TiN(001)/a-HfO2/TiN(001) stack with an interstitial N, 2.2 Å from the outermost atomic plane of the electrode at interface 1, 8.6×10¹³ cm⁻²; DFT (PBEsol) (remark: one site in one model; the defect moves or rebonds away from this site; includes a wider rearrangement of the stack; only its sign was checked against measurements); change in n-type Schottky barrier height, ΔSBH_n (positive with rising EWF) 0.61 eV